## otherwise H-covered Si(110), band of the Si-O stretch of OH bonded to Si (mixed with the bend of OH bonded to Si; motion of the slab's own bonds; one mode per cell) at the reacting site after the step H2O(g) → OH* + H* (at two bonded surface atoms (bare Si and bare Si)), 1.3 nm² cell
r2SCAN+rVV10 results
remark: the product may have lower forms
harmonic vibrational frequency: 807 cm^-1

## bixbyite In2O3, Hf-O pair (Hf_In–O_i), charge -1, C1 symmetry, local vibrational mode: the highest of 5
DFT (r2SCAN) results
remark: its lab check passed, but had no case like this
harmonic frequency: 739 cm^-1
vibrational wavenumber in the harmonic approximation using a cell with 80 sites and a single k point: 760 cm^-1
harmonic frequency ω with the defect oxygen atom labeled as ¹⁸O instead of ¹⁶O: 727 cm^-1
harmonic wavenumber ν̃ with oxygen-18 substituted for one oxygen-16 atom at a distance of 2.49 Å from the defect's oxygen: 728 cm^-1

## α-cristobalite SiO2(101) surface with 4.9 single silanol groups per nm², band of the O-H stretch of weakly hydrogen-bonded OH bonded to Si (the higher in wavenumber of 2 such; one mode per cell) at the reacting site after the step La-O-H* + HfCl4 → La-O-HfCl3* + HCl (earlier: LaCp3 binds at O-H and loses Cp as CpH, then H2O replaces the grafted group's Cp with OH, releasing CpH (twice)), lateral cell size 1.6 nm²
rev-vdW-DF2 results
remark: such values missed their lab check in r2SCAN+rVV10; the product may have lower forms
harmonic vibrational frequency: 3582 cm^-1

## amorphous InGaZnO4 with 6.9 OH per nm², band of the bend of OH bonded to Ga (one mode per cell) at the reacting site after the step O-Si(SiCl3)Cl2* + H2O → O-Si(SiCl3)Cl(OH)* + HCl (earlier: Si2Cl6 binds at O-H and loses Cl as HCl; SiCl3 = trichlorosilyl), 1.2 nm² cell
DFT (PBEsol) results
remark: such values missed their lab check in r2SCAN+rVV10; one small patch, and a learned potential made the glass; another conformer than in r2SCAN+rVV10; the product may have lower forms
harmonic vibrational frequency: 824 cm^-1

## OH-terminated 4H-SiC(0001) (one OH per surface Si atom), band of the O-H stretch of hydrogen-bonded OH bonded to Si (the highest in wavenumber of 3 such; 3 modes per cell) at the reacting site after the step O-H* + HfCl4 → O-HfCl3* + HCl, lateral cell size 1.0 nm²
DFT (PBEsol) results
remark: an idealized termination; the product may have lower forms
intensity-weighted harmonic frequency ΣI_iω_i/ΣI_i: 3473 cm^-1

## wurtzite GaN (space group P63mc), B on Ga's site next to interstitial N, charge 0, Cs symmetry, local vibrational mode: the 3rd highest of 10
RPBE at r2SCAN's lattice results
harmonic frequency: 792 cm^-1

## α-Al2O3(0001) (hydroxylated, bridging OH: 15.3 nm⁻²), band of the Al-O stretch of OH bonded to two Al and Ru (2 modes per cell) at the reacting site after the step Ru(dmbd)(CO)3 → Ru(dmbd)(CO)2* + CO (dmbd = 2,3-dimethylbutadiene), lateral cell size 1.4 nm²
DFT (PBEsol) results
remark: such values missed their lab check in r2SCAN+rVV10; the product may have lower forms
intensity-weighted harmonic frequency ΣI_iω_i/ΣI_i: 585 cm^-1

## hexagonal La2O3, N-Sr pair (NO–SrLa), charge +3, at a 4-fold site of O, C1 but nearly Cs symmetry, local vibrational mode: the 2nd highest of 3, an asymmetric O-N-O stretch
RPBE at r2SCAN's lattice results
remark: its lab check passed, but had no case like this
harmonic frequency: 856 cm^-1

## hydroxylated monoclinic HfO2(-111), with 2.3 terminal OH and 2.3 bridging OH per nm², band of the O-H stretch of OH bonded to Hf (one mode per cell) at the reacting site before the step O-H* + Si2Cl6 → O-Si(SiCl3)Cl2* + HCl (SiCl3 = trichlorosilyl), 1.3 nm² cell
rev-vdW-DF2 results
remark: such values missed their lab check in r2SCAN+rVV10
harmonic vibrational frequency: 3684 cm^-1

## cubic Y2O3 (space group Ia-3), Si on Y's site next to a vacancy of O, charge +1, C1 symmetry, local vibrational mode: the 3rd highest of 3, mainly a stretch of O-Si
DFT (r2SCAN) results
remark: its lab check passed, but had no case like this; may lie within the host's longitudinal optical band
harmonic frequency: 656 cm^-1
harmonic LVM frequency ω with ³⁰Si instead of ²⁸Si as the defect Si atom: 653 cm^-1

## bare Ru(0001), band of the C-H stretch of CH bonded to two C and Ru (7 modes per cell) at the reacting site after the step RuCp2 → C10H9Ru* + H* (RuCp2 dissociates at a C-H bond of a ring), 1.0 nm² cell
rev-vdW-DF2 results
remark: such values missed their lab check in r2SCAN+rVV10; the product may have lower forms
intensity-weighted harmonic frequency ΣI_iω_i/ΣI_i: 3140 cm^-1

## B3 AlAs, Te-H pair (Te_As–H_i), charge 0, C3v symmetry, local vibrational mode: the 2nd highest of 2, a bend or wag of H across its bond to Al, 2-fold degenerate
PBEsol at r2SCAN's lattice results
vibrational wavenumber in the harmonic approximation using a cell with 64 sites and a single k point: 730 cm^-1